Relaxed structures from a DFT study of an adlayer of EtCp on Al-terminated NiAl(100)

They can include metastable forms and reference structures, such as a clean host or a free molecule. Learned potentials proposed many of the starting structures, and made any amorphous part.

A slab (Al48C7H9Ni36), relaxed in rev-vdW-DF2 with the first 48 atoms held:
100
Lattice="10.3862 0 0 -3.9947 9.5872 0 0 0 30" pbc="T T F"
Al 1.997 0.4 6
Al 5.992 1.198 6
Al -0.399 1.997 6
Al 3.595 2.796 6
Al 7.59 3.595 6
Al 1.198 4.394 6
Al 5.193 5.193 6
Al -1.198 5.992 6
Al 2.796 6.791 6
Al 6.791 7.59 6
Al 0.399 8.389 6
Al 4.394 9.188 6
Ni 0 0 7.44
Ni 3.995 0.799 7.44
Ni 7.989 1.598 7.44
Ni 1.598 2.397 7.44
Ni 5.593 3.196 7.44
Ni -0.799 3.995 7.44
Ni 3.196 4.794 7.44
Ni 7.19 5.593 7.44
Ni 0.799 6.392 7.44
Ni 4.794 7.19 7.44
Ni -1.598 7.989 7.44
Ni 2.397 8.788 7.44
Al 1.997 0.4 8.881
Al 5.992 1.198 8.881
Al -0.399 1.997 8.881
Al 3.595 2.796 8.881
Al 7.59 3.595 8.881
Al 1.198 4.394 8.881
Al 5.193 5.193 8.881
Al -1.198 5.992 8.881
Al 2.796 6.791 8.881
Al 6.791 7.59 8.881
Al 0.399 8.389 8.881
Al 4.394 9.188 8.881
Ni 0 0 10.321
Ni 3.995 0.799 10.321
Ni 7.989 1.598 10.321
Ni 1.598 2.397 10.321
Ni 5.593 3.196 10.321
Ni -0.799 3.995 10.321
Ni 3.196 4.794 10.321
Ni 7.19 5.593 10.321
Ni 0.799 6.392 10.321
Ni 4.794 7.19 10.321
Ni -1.598 7.989 10.321
Ni 2.397 8.788 10.321
Al 7.582 3.573 11.749
Al 1.997 0.396 11.784
Al 5.977 1.21 11.774
Al -0.408 1.976 11.755
Al 3.6 2.8 11.787
Al 1.214 4.411 11.752
Al 5.194 5.186 11.778
Al -1.184 6.008 11.751
Al 2.802 6.793 11.769
Al 6.797 7.591 11.779
Al 0.381 8.401 11.768
Al 4.396 9.181 11.774
Ni -0.789 3.992 13.13
Ni 7.973 1.559 13.245
Ni 1.559 2.428 13.181
Ni 7.24 5.555 13.164
Ni 0.82 6.424 13.247
Ni 2.375 8.802 13.169
Ni 4.014 0.795 13.345
Ni 5.61 3.179 13.293
Ni 3.192 4.839 13.274
Ni 4.776 7.2 13.267
Ni -1.583 7.98 13.291
Ni 6.355 9.569 13.286
Al 1.954 0.432 14.579
Al -0.414 2.031 14.593
Al 3.552 2.837 14.599
Al 7.647 3.594 14.582
Al 1.163 4.395 14.594
Al 5.249 5.192 14.605
Al -1.18 5.945 14.59
Al 6.808 7.529 14.606
Al 6.019 1.204 14.695
Al 2.801 6.796 14.689
Al 0.408 8.373 14.668
Al 4.4 9.182 14.711
C 2.641 7.672 16.516
C 3.474 9.013 16.509
C 6.399 0.545 16.665
C 1.213 8.119 16.794
H 3.71 1.452 17.045
C 1.176 9.489 17.08
H 6.689 1.441 17.233
H 0.468 7.428 17.199
H 2.981 6.983 17.309
H -1.614 8.872 17.329
H 4.177 9.036 17.361
C 4.047 0.643 17.73
C -1.142 9.395 18.178
H 2.085 0.448 18.636
H 4.483 1.183 18.591
H -0.847 8.635 18.916

A slab (Al48C7H9Ni36), relaxed in rev-vdW-DF2 with the first 48 atoms held:
100
Lattice="10.3862 0 0 -3.9947 9.5872 0 0 0 30" pbc="T T F"
Al 1.997 0.4 6
Al 5.992 1.198 6
Al -0.399 1.997 6
Al 3.595 2.796 6
Al 7.59 3.595 6
Al 1.198 4.394 6
Al 5.193 5.193 6
Al -1.198 5.992 6
Al 2.796 6.791 6
Al 6.791 7.59 6
Al 0.399 8.389 6
Al 4.394 9.188 6
Ni 0 0 7.44
Ni 3.995 0.799 7.44
Ni 7.989 1.598 7.44
Ni 1.598 2.397 7.44
Ni 5.593 3.196 7.44
Ni -0.799 3.995 7.44
Ni 3.196 4.794 7.44
Ni 7.19 5.593 7.44
Ni 0.799 6.392 7.44
Ni 4.794 7.19 7.44
Ni -1.598 7.989 7.44
Ni 2.397 8.788 7.44
Al 1.997 0.4 8.881
Al 5.992 1.198 8.881
Al -0.399 1.997 8.881
Al 3.595 2.796 8.881
Al 7.59 3.595 8.881
Al 1.198 4.394 8.881
Al 5.193 5.193 8.881
Al -1.198 5.992 8.881
Al 2.796 6.791 8.881
Al 6.791 7.59 8.881
Al 0.399 8.389 8.881
Al 4.394 9.188 8.881
Ni 0 0 10.321
Ni 3.995 0.799 10.321
Ni 7.989 1.598 10.321
Ni 1.598 2.397 10.321
Ni 5.593 3.196 10.321
Ni -0.799 3.995 10.321
Ni 3.196 4.794 10.321
Ni 7.19 5.593 10.321
Ni 0.799 6.392 10.321
Ni 4.794 7.19 10.321
Ni -1.598 7.989 10.321
Ni 2.397 8.788 10.321
Al 7.582 3.572 11.75
Al 1.995 0.395 11.784
Al 5.977 1.209 11.774
Al -0.409 1.975 11.755
Al 3.599 2.799 11.787
Al 1.213 4.41 11.752
Al 5.194 5.185 11.778
Al -1.184 6.008 11.751
Al 2.802 6.793 11.769
Al 6.796 7.591 11.779
Al 0.381 8.4 11.768
Al 4.396 9.181 11.774
Ni -0.789 3.991 13.13
Ni 7.97 1.558 13.248
Ni 1.558 2.426 13.182
Ni 7.24 5.554 13.164
Ni 0.82 6.422 13.245
Ni 2.374 8.801 13.17
Ni 4.012 0.794 13.343
Ni 5.61 3.178 13.293
Ni 3.192 4.838 13.273
Ni 4.775 7.201 13.267
Ni -1.585 7.978 13.29
Ni 6.352 9.569 13.288
Al 1.953 0.431 14.578
Al -0.415 2.031 14.594
Al 3.551 2.837 14.599
Al 7.646 3.593 14.583
Al 1.163 4.394 14.594
Al 5.249 5.192 14.604
Al -1.18 5.944 14.59
Al 6.806 7.528 14.606
Al 6.013 1.202 14.7
Al 2.801 6.795 14.686
Al 0.406 8.371 14.663
Al 4.396 9.182 14.715
C 2.647 7.662 16.517
C 3.465 9.012 16.512
C 6.376 0.535 16.664
C 1.218 8.091 16.802
H 3.669 1.402 17.044
C 1.158 9.46 17.078
H 6.654 1.426 17.246
H 0.477 7.389 17.194
H 2.998 6.971 17.303
H -1.622 8.801 17.32
H 4.164 9.043 17.367
C 4.017 0.597 17.727
C -1.16 9.329 18.171
H 2.056 0.369 18.629
H 4.444 1.14 18.591
H -0.854 8.572 18.908

A slab (Al48C7H9Ni36), relaxed in rev-vdW-DF2 with the first 48 atoms held:
100
Lattice="10.3862 0 0 -3.9947 9.5872 0 0 0 30" pbc="T T F"
Al 1.997 0.4 6
Al 5.992 1.198 6
Al -0.399 1.997 6
Al 3.595 2.796 6
Al 7.59 3.595 6
Al 1.198 4.394 6
Al 5.193 5.193 6
Al -1.198 5.992 6
Al 2.796 6.791 6
Al 6.791 7.59 6
Al 0.399 8.389 6
Al 4.394 9.188 6
Ni 0 0 7.44
Ni 3.995 0.799 7.44
Ni 7.989 1.598 7.44
Ni 1.598 2.397 7.44
Ni 5.593 3.196 7.44
Ni -0.799 3.995 7.44
Ni 3.196 4.794 7.44
Ni 7.19 5.593 7.44
Ni 0.799 6.392 7.44
Ni 4.794 7.19 7.44
Ni -1.598 7.989 7.44
Ni 2.397 8.788 7.44
Al 1.997 0.4 8.881
Al 5.992 1.198 8.881
Al -0.399 1.997 8.881
Al 3.595 2.796 8.881
Al 7.59 3.595 8.881
Al 1.198 4.394 8.881
Al 5.193 5.193 8.881
Al -1.198 5.992 8.881
Al 2.796 6.791 8.881
Al 6.791 7.59 8.881
Al 0.399 8.389 8.881
Al 4.394 9.188 8.881
Ni 0 0 10.321
Ni 3.995 0.799 10.321
Ni 7.989 1.598 10.321
Ni 1.598 2.397 10.321
Ni 5.593 3.196 10.321
Ni -0.799 3.995 10.321
Ni 3.196 4.794 10.321
Ni 7.19 5.593 10.321
Ni 0.799 6.392 10.321
Ni 4.794 7.19 10.321
Ni -1.598 7.989 10.321
Ni 2.397 8.788 10.321
Al 2.007 0.402 11.775
Al 5.986 1.206 11.776
Al -0.387 1.995 11.767
Al 3.587 2.791 11.779
Al 7.583 3.606 11.767
Al 1.179 4.373 11.754
Al 5.192 5.203 11.775
Al -1.211 5.966 11.754
Al 2.805 6.814 11.754
Al 6.789 7.58 11.779
Al 0.418 8.406 11.754
Al 4.404 9.184 11.775
Ni 8.001 1.615 13.166
Ni 3.154 4.826 13.152
Ni 0.794 6.385 13.152
Ni -1.552 7.964 13.152
Ni 2.425 8.831 13.249
Ni 4.019 0.811 13.295
Ni 1.587 2.371 13.284
Ni 5.589 3.191 13.267
Ni -0.83 3.948 13.304
Ni 7.172 5.571 13.284
Ni 4.796 7.217 13.295
Ni 6.389 9.582 13.267
Al 2.031 0.338 14.608
Al 3.568 2.846 14.618
Al 1.201 4.416 14.567
Al 5.124 5.2 14.608
Al -1.179 6.003 14.567
Al 2.754 6.794 14.589
Al 6.848 7.583 14.618
Al 0.419 8.351 14.589
Al 5.991 1.196 14.705
Al -0.396 1.966 14.665
Al 7.56 3.587 14.667
Al 4.392 9.185 14.703
C 8.215 0.507 16.512
C 6.9 1.389 16.512
C 9.352 1.526 16.703
C 7.412 2.831 16.696
C 8.793 2.788 17.029
H -0.093 1.223 17.179
H 6.776 3.581 17.183
H 6.237 1.109 17.349
H -1.243 4.881 17.337
H 4.211 9.37 17.345
H 0.221 3.879 17.373
C -0.843 3.907 17.672
C -0.95 3.809 19.205
H 8.388 3.868 19.53
H -0.532 2.859 19.568
H -0.395 4.633 19.675

A slab (Al48C7H9Ni36), relaxed in rev-vdW-DF2 with the first 48 atoms held:
100
Lattice="10.3862 0 0 -3.9947 9.5872 0 0 0 30" pbc="T T F"
Al 1.997 0.4 6
Al 5.992 1.198 6
Al -0.399 1.997 6
Al 3.595 2.796 6
Al 7.59 3.595 6
Al 1.198 4.394 6
Al 5.193 5.193 6
Al -1.198 5.992 6
Al 2.796 6.791 6
Al 6.791 7.59 6
Al 0.399 8.389 6
Al 4.394 9.188 6
Ni 0 0 7.44
Ni 3.995 0.799 7.44
Ni 7.989 1.598 7.44
Ni 1.598 2.397 7.44
Ni 5.593 3.196 7.44
Ni -0.799 3.995 7.44
Ni 3.196 4.794 7.44
Ni 7.19 5.593 7.44
Ni 0.799 6.392 7.44
Ni 4.794 7.19 7.44
Ni -1.598 7.989 7.44
Ni 2.397 8.788 7.44
Al 1.997 0.4 8.881
Al 5.992 1.198 8.881
Al -0.399 1.997 8.881
Al 3.595 2.796 8.881
Al 7.59 3.595 8.881
Al 1.198 4.394 8.881
Al 5.193 5.193 8.881
Al -1.198 5.992 8.881
Al 2.796 6.791 8.881
Al 6.791 7.59 8.881
Al 0.399 8.389 8.881
Al 4.394 9.188 8.881
Ni 0 0 10.321
Ni 3.995 0.799 10.321
Ni 7.989 1.598 10.321
Ni 1.598 2.397 10.321
Ni 5.593 3.196 10.321
Ni -0.799 3.995 10.321
Ni 3.196 4.794 10.321
Ni 7.19 5.593 10.321
Ni 0.799 6.392 10.321
Ni 4.794 7.19 10.321
Ni -1.598 7.989 10.321
Ni 2.397 8.788 10.321
Al 4.38 9.17 11.749
Al 2.007 0.419 11.751
Al 5.992 1.189 11.784
Al -0.39 2.017 11.753
Al 3.608 2.784 11.755
Al 7.597 3.6 11.783
Al 1.19 4.403 11.767
Al 5.206 5.189 11.771
Al -1.205 5.991 11.779
Al 2.787 6.795 11.777
Al 6.774 7.573 11.753
Al 0.402 8.394 11.781
Ni 0.001 0.009 13.14
Ni 8.028 1.571 13.177
Ni 1.616 2.433 13.246
Ni 3.203 4.78 13.165
Ni -1.643 8.022 13.166
Ni 3.992 0.805 13.283
Ni 5.592 3.207 13.285
Ni -0.77 4.011 13.284
Ni 7.173 5.585 13.296
Ni 0.815 6.391 13.271
Ni 4.756 7.157 13.252
Ni 2.393 8.751 13.304
Al 1.957 0.402 14.589
Al 6.036 1.188 14.604
Al -0.388 1.968 14.59
Al 3.597 2.801 14.615
Al 7.628 3.553 14.617
Al -1.222 6.047 14.605
Al 6.774 7.63 14.575
Al 0.343 8.388 14.623
Al 4.435 9.185 14.561
Al 1.201 4.408 14.671
Al 5.187 5.206 14.682
Al 2.792 6.778 14.745
C 1.968 4.639 16.551
C 4.392 5.165 16.579
C 2.975 5.855 16.573
C 2.791 3.445 16.864
C 4.135 3.747 16.897
H 2.375 2.475 17.148
H 4.914 3.035 17.184
H 3.434 8.65 17.179
H 1.127 4.768 17.256
H 5.124 5.632 17.26
C 2.736 6.693 17.837
H 1.676 7.008 17.846
H 4.692 7.677 17.971
C 3.62 7.927 17.993
H 2.866 6.037 18.724
H 3.418 8.445 18.943

A slab (Al48C7H9Ni36), relaxed in rev-vdW-DF2 with the first 48 atoms held:
100
Lattice="10.3862 0 0 -3.9947 9.5872 0 0 0 30" pbc="T T F"
Al 1.997 0.4 6
Al 5.992 1.198 6
Al -0.399 1.997 6
Al 3.595 2.796 6
Al 7.59 3.595 6
Al 1.198 4.394 6
Al 5.193 5.193 6
Al -1.198 5.992 6
Al 2.796 6.791 6
Al 6.791 7.59 6
Al 0.399 8.389 6
Al 4.394 9.188 6
Ni 0 0 7.44
Ni 3.995 0.799 7.44
Ni 7.989 1.598 7.44
Ni 1.598 2.397 7.44
Ni 5.593 3.196 7.44
Ni -0.799 3.995 7.44
Ni 3.196 4.794 7.44
Ni 7.19 5.593 7.44
Ni 0.799 6.392 7.44
Ni 4.794 7.19 7.44
Ni -1.598 7.989 7.44
Ni 2.397 8.788 7.44
Al 1.997 0.4 8.881
Al 5.992 1.198 8.881
Al -0.399 1.997 8.881
Al 3.595 2.796 8.881
Al 7.59 3.595 8.881
Al 1.198 4.394 8.881
Al 5.193 5.193 8.881
Al -1.198 5.992 8.881
Al 2.796 6.791 8.881
Al 6.791 7.59 8.881
Al 0.399 8.389 8.881
Al 4.394 9.188 8.881
Ni 0 0 10.321
Ni 3.995 0.799 10.321
Ni 7.989 1.598 10.321
Ni 1.598 2.397 10.321
Ni 5.593 3.196 10.321
Ni -0.799 3.995 10.321
Ni 3.196 4.794 10.321
Ni 7.19 5.593 10.321
Ni 0.799 6.392 10.321
Ni 4.794 7.19 10.321
Ni -1.598 7.989 10.321
Ni 2.397 8.788 10.321
Al 2.013 0.419 11.756
Al 5.992 1.192 11.776
Al -0.38 2.013 11.752
Al 3.605 2.792 11.777
Al 7.596 3.596 11.78
Al 1.188 4.398 11.77
Al 5.201 5.186 11.767
Al -1.208 5.987 11.78
Al 2.783 6.804 11.757
Al 6.776 7.57 11.752
Al 0.398 8.399 11.783
Al 4.383 9.167 11.756
Ni -3.989 9.58 13.142
Ni 8.047 1.567 13.17
Ni 1.636 2.427 13.249
Ni 3.194 4.807 13.167
Ni -1.646 8.015 13.167
Ni 3.999 0.837 13.305
Ni 5.573 3.203 13.274
Ni -0.777 3.999 13.289
Ni 7.156 5.58 13.285
Ni 0.795 6.382 13.278
Ni 4.772 7.148 13.257
Ni 2.39 8.778 13.299
Al 1.962 0.4 14.596
Al 6.056 1.208 14.587
Al -0.373 1.956 14.583
Al 7.62 3.548 14.603
Al -1.238 6.031 14.611
Al 2.786 6.783 14.619
Al 6.779 7.621 14.591
Al 0.335 8.395 14.604
Al 4.435 9.182 14.588
Al 3.591 2.808 14.746
Al 1.202 4.385 14.672
Al 5.19 5.175 14.684
C 3.401 3.729 16.575
C 1.997 4.449 16.556
C 4.432 4.921 16.577
C 2.283 5.868 16.873
C 3.636 6.126 16.893
H 4.924 1.341 17.174
H 1.517 6.595 17.156
H 4.072 7.087 17.18
H 1.272 3.996 17.256
H 5.284 4.782 17.264
C 3.515 2.864 17.84
H 2.665 2.156 17.852
C 4.814 2.079 17.99
H 5.702 2.731 17.964
H 3.38 3.518 18.727
H 4.837 1.522 18.939

A slab (Al48C14H18Ni36), relaxed in rev-vdW-DF2 with the first 48 atoms held:
116
Lattice="10.3862 0 0 -3.9947 9.5872 0 0 0 30" pbc="T T F"
Al 1.997 0.4 6
Al 5.992 1.198 6
Al -0.399 1.997 6
Al 3.595 2.796 6
Al 7.59 3.595 6
Al 1.198 4.394 6
Al 5.193 5.193 6
Al -1.198 5.992 6
Al 2.796 6.791 6
Al 6.791 7.59 6
Al 0.399 8.389 6
Al 4.394 9.188 6
Ni 0 0 7.44
Ni 3.995 0.799 7.44
Ni 7.989 1.598 7.44
Ni 1.598 2.397 7.44
Ni 5.593 3.196 7.44
Ni -0.799 3.995 7.44
Ni 3.196 4.794 7.44
Ni 7.19 5.593 7.44
Ni 0.799 6.392 7.44
Ni 4.794 7.19 7.44
Ni -1.598 7.989 7.44
Ni 2.397 8.788 7.44
Al 1.997 0.4 8.881
Al 5.992 1.198 8.881
Al -0.399 1.997 8.881
Al 3.595 2.796 8.881
Al 7.59 3.595 8.881
Al 1.198 4.394 8.881
Al 5.193 5.193 8.881
Al -1.198 5.992 8.881
Al 2.796 6.791 8.881
Al 6.791 7.59 8.881
Al 0.399 8.389 8.881
Al 4.394 9.188 8.881
Ni 0 0 10.321
Ni 3.995 0.799 10.321
Ni 7.989 1.598 10.321
Ni 1.598 2.397 10.321
Ni 5.593 3.196 10.321
Ni -0.799 3.995 10.321
Ni 3.196 4.794 10.321
Ni 7.19 5.593 10.321
Ni 0.799 6.392 10.321
Ni 4.794 7.19 10.321
Ni -1.598 7.989 10.321
Ni 2.397 8.788 10.321
Al 7.597 3.58 11.747
Al 0.383 8.389 11.747
Al 2.001 0.389 11.752
Al 5.989 1.212 11.754
Al -0.41 1.997 11.752
Al 3.607 2.799 11.755
Al 1.197 4.407 11.755
Al 5.196 5.187 11.761
Al -1.184 5.994 11.754
Al 2.79 6.792 11.761
Al 6.794 7.589 11.763
Al 4.392 9.19 11.763
Ni 1.599 2.399 13.092
Ni 7.226 5.566 13.136
Ni 2.358 8.811 13.136
Ni 7.979 1.585 13.234
Ni 5.605 3.194 13.248
Ni 0.792 6.402 13.248
Ni 4.794 7.19 13.206
Ni -1.605 7.975 13.233
Ni 4.032 0.788 13.27
Ni -0.823 4.025 13.27
Ni 3.216 4.824 13.254
Ni 6.372 9.559 13.261
Al 1.989 0.436 14.534
Al -0.362 2.004 14.534
Al 3.551 2.799 14.561
Al 7.587 3.591 14.618
Al 1.218 4.354 14.561
Al 5.212 5.199 14.631
Al 2.794 6.811 14.631
Al 0.397 8.385 14.618
Al 6.013 1.207 14.666
Al -1.199 6.015 14.666
Al 6.787 7.578 14.652
Al 4.385 9.18 14.653
C 6.024 5.417 16.484
C 6.956 6.686 16.469
C 2.684 7.644 16.484
C 3.497 8.992 16.469
C 6.404 0.511 16.612
C -1.991 6.108 16.612
C 6.956 4.271 16.806
C 1.267 8.063 16.806
H 3.779 1.45 17.032
H -0.115 4.046 17.032
C 8.25 4.724 17.042
C 1.187 9.432 17.043
H 6.682 1.372 17.233
H 8.931 1.907 17.234
H 6.584 3.317 17.186
H 5.226 5.488 17.245
H -1.303 6.696 17.233
H 3.056 6.934 17.245
H 0.53 7.353 17.186
H -1.675 8.977 17.233
H 6.721 7.351 17.321
H 4.201 9.031 17.321
C 4.072 0.607 17.696
C -1.006 3.993 17.695
C 9.133 2.547 18.108
C -1.162 9.41 18.108
H 2.112 0.482 18.613
H 4.521 1.098 18.58
H -0.368 2.135 18.614
H -0.725 4.596 18.58
H 8.277 2.461 18.796
H -0.912 8.587 18.795

A slab (Al48C14H18Ni36), relaxed in rev-vdW-DF2 with the first 48 atoms held:
116
Lattice="10.3862 0 0 -3.9947 9.5872 0 0 0 30" pbc="T T F"
Al 1.997 0.4 6
Al 5.992 1.198 6
Al -0.399 1.997 6
Al 3.595 2.796 6
Al 7.59 3.595 6
Al 1.198 4.394 6
Al 5.193 5.193 6
Al -1.198 5.992 6
Al 2.796 6.791 6
Al 6.791 7.59 6
Al 0.399 8.389 6
Al 4.394 9.188 6
Ni 0 0 7.44
Ni 3.995 0.799 7.44
Ni 7.989 1.598 7.44
Ni 1.598 2.397 7.44
Ni 5.593 3.196 7.44
Ni -0.799 3.995 7.44
Ni 3.196 4.794 7.44
Ni 7.19 5.593 7.44
Ni 0.799 6.392 7.44
Ni 4.794 7.19 7.44
Ni -1.598 7.989 7.44
Ni 2.397 8.788 7.44
Al 1.997 0.4 8.881
Al 5.992 1.198 8.881
Al -0.399 1.997 8.881
Al 3.595 2.796 8.881
Al 7.59 3.595 8.881
Al 1.198 4.394 8.881
Al 5.193 5.193 8.881
Al -1.198 5.992 8.881
Al 2.796 6.791 8.881
Al 6.791 7.59 8.881
Al 0.399 8.389 8.881
Al 4.394 9.188 8.881
Ni 0 0 10.321
Ni 3.995 0.799 10.321
Ni 7.989 1.598 10.321
Ni 1.598 2.397 10.321
Ni 5.593 3.196 10.321
Ni -0.799 3.995 10.321
Ni 3.196 4.794 10.321
Ni 7.19 5.593 10.321
Ni 0.799 6.392 10.321
Ni 4.794 7.19 10.321
Ni -1.598 7.989 10.321
Ni 2.397 8.788 10.321
Al 7.582 3.61 11.749
Al 0.417 8.39 11.745
Al 2.003 0.399 11.758
Al 5.977 1.197 11.755
Al -0.405 2.003 11.76
Al 3.599 2.787 11.756
Al 1.188 4.392 11.753
Al 5.206 5.192 11.754
Al -1.194 5.978 11.755
Al 2.795 6.802 11.752
Al 6.793 7.585 11.763
Al 4.39 9.187 11.762
Ni 7.952 1.622 13.137
Ni 3.194 4.796 13.097
Ni -1.561 7.969 13.134
Ni 3.998 0.793 13.248
Ni 1.576 2.369 13.246
Ni -0.812 3.997 13.246
Ni 7.206 5.604 13.239
Ni 2.406 8.804 13.235
Ni 6.387 9.584 13.201
Ni 5.618 3.163 13.278
Ni 0.77 6.402 13.262
Ni 4.817 7.216 13.261
Al 5.157 5.186 14.538
Al 2.807 6.76 14.543
Al 1.988 0.383 14.62
Al -0.418 1.992 14.628
Al 3.572 2.836 14.562
Al 7.596 3.598 14.622
Al 1.241 4.391 14.557
Al 0.399 8.396 14.601
Al 5.995 1.172 14.671
Al -1.206 5.986 14.669
Al 6.806 7.592 14.658
Al 4.402 9.195 14.653
C 8.236 0.497 16.469
C 9.158 1.773 16.481
C -2.692 7.784 16.477
C -1.933 9.163 16.488
C 6.794 1.061 16.626
C -1.561 6.714 16.604
C 8.215 2.914 16.798
C -0.513 8.804 16.807
H 4.917 3.153 17.023
C -0.348 7.44 16.991
C 6.928 2.446 17.052
H 1.085 5.847 17.084
H 0.22 9.54 17.145
H 1.654 0.289 17.227
H 6.112 0.457 17.242
H -0.433 1.711 17.246
H 8.578 3.872 17.179
H 6.312 5.26 17.25
H -1.793 5.862 17.257
H 6.998 7.716 17.333
H 4.487 9.416 17.315
H 1.729 7.433 17.54
C 0.839 6.783 17.621
C 5.8 3.186 17.699
C 6.071 4.626 18.119
H 5.497 2.584 18.576
H 5.184 5.06 18.602
H 6.911 4.691 18.827
C 0.568 6.453 19.098
H -0.293 5.778 19.202
H 1.443 5.959 19.545
H 0.355 7.366 19.673

A slab (Al48C14H18Ni36), relaxed in rev-vdW-DF2 with the first 48 atoms held:
116
Lattice="10.3862 0 0 -3.9947 9.5872 0 0 0 30" pbc="T T F"
Al 1.997 0.4 6
Al 5.992 1.198 6
Al -0.399 1.997 6
Al 3.595 2.796 6
Al 7.59 3.595 6
Al 1.198 4.394 6
Al 5.193 5.193 6
Al -1.198 5.992 6
Al 2.796 6.791 6
Al 6.791 7.59 6
Al 0.399 8.389 6
Al 4.394 9.188 6
Ni 0 0 7.44
Ni 3.995 0.799 7.44
Ni 7.989 1.598 7.44
Ni 1.598 2.397 7.44
Ni 5.593 3.196 7.44
Ni -0.799 3.995 7.44
Ni 3.196 4.794 7.44
Ni 7.19 5.593 7.44
Ni 0.799 6.392 7.44
Ni 4.794 7.19 7.44
Ni -1.598 7.989 7.44
Ni 2.397 8.788 7.44
Al 1.997 0.4 8.881
Al 5.992 1.198 8.881
Al -0.399 1.997 8.881
Al 3.595 2.796 8.881
Al 7.59 3.595 8.881
Al 1.198 4.394 8.881
Al 5.193 5.193 8.881
Al -1.198 5.992 8.881
Al 2.796 6.791 8.881
Al 6.791 7.59 8.881
Al 0.399 8.389 8.881
Al 4.394 9.188 8.881
Ni 0 0 10.321
Ni 3.995 0.799 10.321
Ni 7.989 1.598 10.321
Ni 1.598 2.397 10.321
Ni 5.593 3.196 10.321
Ni -0.799 3.995 10.321
Ni 3.196 4.794 10.321
Ni 7.19 5.593 10.321
Ni 0.799 6.392 10.321
Ni 4.794 7.19 10.321
Ni -1.598 7.989 10.321
Ni 2.397 8.788 10.321
Al 5.987 1.192 11.749
Al 3.575 2.792 11.74
Al 7.594 3.599 11.749
Al 5.187 5.208 11.746
Al -1.188 5.975 11.745
Al 6.79 7.585 11.746
Al 2.004 0.404 11.754
Al -0.397 1.999 11.774
Al 1.195 4.392 11.78
Al 2.792 6.797 11.778
Al 0.419 8.389 11.754
Al 4.391 9.188 11.77
Ni 5.572 3.206 13.127
Ni -1.575 7.975 13.131
Ni 3.995 0.792 13.225
Ni 7.937 1.638 13.194
Ni 3.236 4.769 13.23
Ni 7.191 5.588 13.198
Ni -3.937 9.553 13.191
Ni 1.609 2.357 13.282
Ni -0.834 3.987 13.272
Ni 0.753 6.419 13.266
Ni 4.828 7.188 13.258
Ni 2.379 8.832 13.277
Al -0.43 1.954 14.583
Al 3.621 2.784 14.585
Al 1.202 4.389 14.557
Al 5.212 5.193 14.626
Al -1.231 5.997 14.611
Al 2.803 6.799 14.559
Al 6.806 7.589 14.63
Al 0.386 8.407 14.65
Al 4.423 9.223 14.56
Al 1.996 0.377 14.671
Al 5.995 1.237 14.65
Al 7.569 3.599 14.662
C 5.941 2.037 16.548
C 6.664 3.442 16.477
C -2.746 7.758 16.474
C -1.828 9.044 16.48
C 5.53 4.512 16.566
C -0.387 8.487 16.629
C -1.781 6.606 16.724
C 4.497 2.399 16.79
C 4.319 3.766 16.893
C -0.497 7.095 16.992
H 3.733 1.677 17.093
H -2.113 5.642 17.124
H 3.369 4.24 17.16
H 5.717 5.391 17.202
H 1.576 6.593 17.189
H 0.334 9.075 17.211
H 1.913 0.107 17.339
H 7.361 3.543 17.331
H 6.872 7.798 17.267
H 7.647 1.078 17.425
H 6.21 0.077 17.493
H 0.464 5.234 17.457
C 6.559 1.118 17.62
C 0.603 6.316 17.637
C 6.31 1.559 19.066
H 6.649 2.593 19.236
C 0.644 6.593 19.15
H 5.238 1.52 19.316
H 0.813 7.661 19.351
H 1.458 6.022 19.619
H -0.303 6.302 19.629
H 6.846 0.91 19.775
